First-principles data

LaMnFeGe₂ in No. 119; MS1; N(E) within ~0.2 eV of E_F: 0.580 states/eV per atom; spin polarization near E_F: -2.56 %; largest local spin magnetic moment μ_spin: 3.668 μ_B
IrPtAl₂ in No. 67, on the lattice of IrCuAl2; HSE12+SOC; N(E) within ~0.2 eV of E_F: 0.282 states/eV per atom
ZrTiBSe in P-6m2; WC; N(E) within ~0.2 eV of E_F: 0.521 states/eV per atom
LaPd₅P in No. 123; optB88-vdW; N(E) within ~0.2 eV of E_F: 0.455 states/eV per atom
SrLuZn₂Si₂ in No. 164, on the lattice of SrLaZn2Si2; optB88-vdW; N(E) within ~0.2 eV of E_F: 0.474 states/eV per atom
Ta₃Cr in No. 71, on the lattice of V3Cr; DFT (PBEsol); N(E) within ~0.2 eV of E_F: 0.713 states/eV per atom; Fermi-surface average of v_F: 5.787 10⁵ m/s
CsCl-type InLa; DFT (PBEsol); N(E) within ~0.2 eV of E_F: 0.595 states/eV per atom; Fermi-surface average of v_F: 3.313 10⁵ m/s; isotropically averaged Drude plasma energy: 3.095 eV; ρ × λ (directional average): 30.73 10⁻¹⁶ Ω m²
HfV₂C in No. 65; PBEsol+SOC; N(E) within ~0.2 eV of E_F: 0.829 states/eV per atom
BaSrTa₂O₆ in No. 123, +3.6% shear strain between [001] and [110]; DFT-LDA; N(E) within ~0.2 eV of E_F: 0.230 states/eV per atom; ΔE vs. the undeformed cell: 3.072 meV/atom; shear stress: 2.169 GPa
YGdAl₄ in No. 216; WC; N(E) within ~0.2 eV of E_F: 0.579 states/eV per atom; spin polarization near E_F: -21.66 %; largest local spin magnetic moment μ_spin: 7.121 μ_B
W₂CrSi₂C₅ in No. 156, on the lattice of W2HfSi2C5; HSE12; N(E) within ~0.2 eV of E_F: 0.168 states/eV per atom; spin polarization near E_F: 39.59 %; largest local spin magnetic moment μ_spin: 2.543 μ_B
Sc₂HfCu in No. 123, +1% uniaxial strain along [001], other dimensions held; HSE12s+SOC; N(E) within ~0.2 eV of E_F: 0.923 states/eV per atom; Fermi-surface average of v_F: 2.761 10⁵ m/s; ΔE vs. the undeformed cell: 0.985 meV/atom; stress along the uniaxial loading direction (positive for tension): 1.349 GPa
Al in No. 191; r2SCAN meta-GGA; N(E) within ~0.2 eV of E_F: 0.385 states/eV per atom; Fermi-surface average of v_F: 15.01 10⁵ m/s
Sr₂Ir₂AlSi in No. 99, -4.5% biaxial strain in the (001) plane; HSE12; N(E) within ~0.2 eV of E_F: 0.526 states/eV per atom
V₃P in No. 223; r²SCAN+SOC; N(E) within ~0.2 eV of E_F: 0.606 states/eV per atom
Co2NiGe2 in R3m, -0.8% uniaxial strain along [11-20]; AM05; N(E) within ~0.2 eV of E_F: 0.503 states/eV per atom
V₂Te in No. 139; AM05; N(E) within ~0.2 eV of E_F: 1.187 states/eV per atom; Fermi-surface average of v_F: 2.864 10⁵ m/s
Hg₃CdSSe₃ in No. 160; DFT-LDA; N(E) within ~0.2 eV of E_F: 0.474 states/eV per atom
Ba₂ScO₃ in No. 71, +1.5% uniaxial strain along [001], other dimensions held; HSE06 hybrid DFT; N(E) within ~0.2 eV of E_F: 0.105 states/eV per atom; ΔE vs. the undeformed cell: 1.957 meV/atom; stress along the uniaxial loading direction (positive for tension): 2.198 GPa
ZrRuN in No. 129; BLYP; N(E) within ~0.2 eV of E_F: 0.796 states/eV per atom
XA-type Fe₂CoSi, +1.5% biaxial strain in the (001) plane; SCAN; N(E) within ~0.2 eV of E_F: 0.350 states/eV per atom; Fermi-surface average of v_F: 4.473 10⁵ m/s; spin polarization near E_F: 57.72 %; largest local spin magnetic moment μ_spin: 2.787 μ_B
MnAl in No. 221, -0.8% biaxial strain in the (110) plane; rSCAN; N(E) within ~0.2 eV of E_F: 0.461 states/eV per atom; Fermi-surface average of v_F: 5.845 10⁵ m/s; spin polarization near E_F: -48.97 %; largest local spin magnetic moment μ_spin: 3.474 μ_B; vs measured: unstrained MnAl (τ, P4/mmm): ordered moment 1.94 μB (for Mn)
Heusler MnRh₂Al; DFT-LDA; N(E) within ~0.2 eV of E_F: 0.615 states/eV per atom; Fermi-surface average of v_F: 2.031 10⁵ m/s; spin polarization near E_F: 86.29 %; largest local spin magnetic moment μ_spin: 3.277 μ_B
Nb4W5 in P-3m1; DFT (PBEsol) (remark: doubtful); N(E) within ~0.2 eV of E_F: 0.517 states/eV per atom